First-principles data

Task: estimate the r2SCAN with HSE06 band edges result for an erbium atom occupying a zinc lattice site in gahnite (ZnAl2O4) (remark: 4f levels left out).
Answer: (0/+) defect level above the top of the valence band 5.92 eV and (0/+) defect level below the bottom of the conduction band 0.07 eV